Ti-Cu-Al compound Ti2Cu3Al (P63/mmc, hexagonal); r²SCAN; colour CIELAB (L*) 80; colour CIELAB (a*) -2; colour CIELAB (b*) 2; colour CIELAB (C*) 3
La-Pd-Bi compound LaPd2Bi2 (P4/nmm, tetragonal); r2SCAN+rVV10; colour CIELAB (L*) 77; colour CIELAB (a*) -4; colour CIELAB (b*) 6; colour CIELAB (C*) 7
CaCu2AgAs2 (calcium copper silver arsenide) (P-3m1, trigonal); r²SCAN; colour CIELAB (L*) 65; colour CIELAB (a*) -4; colour CIELAB (b*) -6; colour CIELAB (C*) 7
La-Mg-Cu compound La3MgCu2 (P4/mmm, tetragonal); r²SCAN; colour CIELAB (L*) 79; colour CIELAB (a*) 2; colour CIELAB (b*) -1; colour CIELAB (C*) 2
ScS (P63/mmc); r²SCAN; colour CIELAB (L*) 73; colour CIELAB (a*) 2; colour CIELAB (b*) 32; colour CIELAB (C*) 32
Nb4VB6 (Cmmm); r²SCAN; colour CIELAB (L*) 77; colour CIELAB (a*) 1; colour CIELAB (b*) 3; colour CIELAB (C*) 3
YPd3B (P4mm); r²SCAN; colour CIELAB (L*) 80; colour CIELAB (a*) 3; colour CIELAB (b*) -1; colour CIELAB (C*) 3
vanadium diphosphide (C2/m, monoclinic); r²SCAN; colour CIELAB (L*) 74; colour CIELAB (a*) 0.00; colour CIELAB (b*) -1; colour CIELAB (C*) 1